* 4H-SiC, Ni_{i}, neutral defect in the 4H polytype: r²SCAN + T-matrix (remark: not checked against measurements) ν_res, lowest resonant scattering frequency of phonons, sharp or broad, from phase shifts 4.9 THz